DFT results

## CsCl-type CsBr (space group Pm-3m)
PET-OMAD-S (machine-learned potential) results
cell volume per atom: 38.1 Å³ per atom

## SbCuS₂ (space group P3m1)
GGA-PBEsol results
ΔE_f: -0.24 eV atom⁻¹
lab value: SbCuS2 (Pnma): formation enthalpy -119 kJ/mol (298 K, EMF)

## Ta6SnSb (space group Pm-3)
GGA-PBEsol results
ΔE_f: -0.12 eV atom⁻¹

## TiNbCAs (space group P4/mmm)
GGA-PBEsol results
average DOS within approximately ±0.2 eV of the Fermi level: 0.541 states/eV per atom
average Fermi velocity: 5.514 10⁵ m/s
Hill-averaged shear modulus G_H: 108.6 GPa
Young's modulus E in the Hill approximation: 274.6 GPa
C11: 352.1 GPa
C12: 174.6 GPa